Calculations on a single Cu adatom on two layers of pseudomorphic Ni on Cu(111) with r2SCAN+rVV10 (remark: this method missed its lab check on metal adatoms; the added element's arrangement is assumed) yield an adsorption energy relative to the free atom (negative = bound) of -3.309 eV.